Computed values

## Ba2MgS2I2 in I4/mmm
GGA-PBEsol results
effective mass of electrons: 0.48 m₀

## Si5C4Ge in No. 82
GGA-PBEsol results
remark: doubtful
effective mass of electrons: 0.24 m₀

## Mg3Zn5S5Se3 in P3m1
GGA-PBEsol results
effective mass of electrons: 0.16 m₀

## Li3BiS4 in No. 121
r²SCAN results
effective mass of electrons: 0.77 m₀

## SrCaB4C4 in No. 97
SG4 results
effective mass of electrons: 0.68 m₀

## Cu2AlInSeSTe2 in No. 1
mTASK results
remark: doubtful: the run may have ended in a false, metastable or unconverged electronic or spin state
effective mass of electrons: 0.29 m₀

## In4GaP5 in R3m
GGA-PBEsol results
effective mass of electrons: 0.06 m₀

## AuPO4 in No. 82
GGA-PBEsol results
effective mass of electrons: 3.92 m₀

## CaPbC4N4S4 in C2
optB88-vdW results
effective mass of electrons: 0.84 m₀

## BeZn3S2Se2 in No. 35
TASK results
effective mass of electrons: 0.28 m₀

## RbNaGe2H6 in No. 6
GGA-PBEsol results
effective mass of electrons: 0.43 m₀

## BaSr5Zr6O18 in No. 187
r²SCAN results
effective mass of electrons: 0.66 m₀

## Cd6HgSe3Te4 in No. 160
HSEsol results
effective mass of electrons: 0.08 m₀

## Li4SrN2 in No. 141
vdW-DF2 results
effective mass of electrons: 0.28 m₀

## MgSc2GeO6 in No. 146
GGA-PBEsol results
effective mass of electrons: 0.78 m₀

## MgZn2Se3 in No. 156
GGA-PBEsol results
effective mass of electrons: 0.11 m₀

## Pb2CdS2Se in P-3m1
OFR2 results
effective mass of electrons: 0.26 m₀

## In2S2Se in No. 166
DFT-LDA results
effective mass of electrons: 0.21 m₀

## Rb2AsPS4 in No. 1
optPBE-vdW results
effective mass of electrons: 1.17 m₀

## Si6Sn2CGe3 in No. 42
HSE12s results
effective mass of electrons: 0.25 m₀

## K3LuBi2O8 in P-3m1
GGA-PBEsol results
effective mass of electrons: 0.36 m₀

## Bi4S3SeTe2 in R3m
r2SCAN+D3(BJ) results
effective mass of electrons: 0.37 m₀

## KSc2NbO6 in No. 146
DFT-LDA results
remark: doubtful
effective mass of electrons: 3.03 m₀

## Na2ZrF6 in P-62m
r²SCAN results
effective mass of electrons: 1.90 m₀